At the r2SCAN level, ZrRhGe in P-62m, #189 shows a resistivity times mean free path along worst axis of 23.0 ×10⁻¹⁶ Ω m².
According to r2SCAN, NbCuGa in P21/m, #11 has a resistivity times mean free path along worst axis of 21.6 ×10⁻¹⁶ Ω m².
At the r2SCAN level, Sc3Se in Pnma shows a resistivity times mean free path along worst axis of 209 ×10⁻¹⁶ Ω m².
According to r2SCAN, Pd4AgAu2 in P1, #1 has a resistivity times mean free path along worst axis of 18.0 ×10⁻¹⁶ Ω m².
At the r2SCAN level, ordered Hf0.5Zr1.5Pt in P4mm, #99 shows a resistivity times mean free path along worst axis of 15.7 ×10⁻¹⁶ Ω m².
According to r2SCAN+rVV10, monoclinic niobium ditelluride in C2/m, #12 has a resistivity times mean free path along worst axis of 104 ×10⁻¹⁶ Ω m².
According to r2SCAN, Mn4CoRu3 in P4/mmm, #123 has a resistivity times mean free path along worst axis of 14.9 ×10⁻¹⁶ Ω m² and a spin polarisation of current of 29 %.
At the r2SCAN level, TaNbSi in Fmmm, #69 shows a resistivity times mean free path along worst axis of 21.0 ×10⁻¹⁶ Ω m².
According to r2SCAN, W2CoRh5 in Amm2, #38 has a resistivity times mean free path along worst axis of 20.7 ×10⁻¹⁶ Ω m² and a spin polarisation of current of -32 %.
At the r2SCAN level, Ir5ZnAl4 in P4/mmm, #123 shows a resistivity times mean free path along worst axis of 26.5 ×10⁻¹⁶ Ω m².
At the r2SCAN level, Zr3Ag2 in I4/mmm shows a resistivity times mean free path along worst axis of 28.6 ×10⁻¹⁶ Ω m².
At the r2SCAN level, ZrNiAl-type YPdAl shows a resistivity times mean free path along worst axis of 22.3 ×10⁻¹⁶ Ω m².
According to r2SCAN, Pd5GaAl2 in Pbam has a resistivity times mean free path along worst axis of 20.6 ×10⁻¹⁶ Ω m².
At the r2SCAN level, TaFe5Pt6 in Cmmm shows a resistivity times mean free path along worst axis of 13.1 ×10⁻¹⁶ Ω m² and a spin polarisation of current of 9 %.
At the r2SCAN level, SrZn6Ga2 in P4/mmm shows a resistivity times mean free path along worst axis of 13.6 ×10⁻¹⁶ Ω m².
According to r2SCAN, La2PdSi3 in P6/mmm, #191 has a resistivity times mean free path along worst axis of 23.0 ×10⁻¹⁶ Ω m².
At the r2SCAN level, MnPt4Cu3 in I4/mmm shows a resistivity times mean free path along worst axis of 16.2 ×10⁻¹⁶ Ω m².
At the r2SCAN level, SrCaZnSi3 in Fmmm, #69 shows a resistivity times mean free path along worst axis of 43.5 ×10⁻¹⁶ Ω m².
According to r2SCAN, ZrWMo14 in Cmmm, #65 has a resistivity times mean free path along worst axis of 9.06 ×10⁻¹⁶ Ω m².
At the r2SCAN level, Ho2Zn17 in R-3m, #166 shows a resistivity times mean free path along worst axis of 20.5 ×10⁻¹⁶ Ω m².
According to r2SCAN, TiAsS in Immm, #71 has a resistivity times mean free path along worst axis of 272 ×10⁻¹⁶ Ω m².
According to r2SCAN, La7Co2In2 in Cmmm, #65 has a resistivity times mean free path along worst axis of 32.5 ×10⁻¹⁶ Ω m².
At the r2SCAN+rVV10 level, La2Y2CSb2 in I4/mmm, #139 shows a resistivity times mean free path along worst axis of 27.3 ×10⁻¹⁶ Ω m² and a spin polarisation of current of 10 %.
At the r2SCAN level, Co6ZnIn5 in Cmmm, #65 shows a resistivity times mean free path along worst axis of 32.5 ×10⁻¹⁶ Ω m².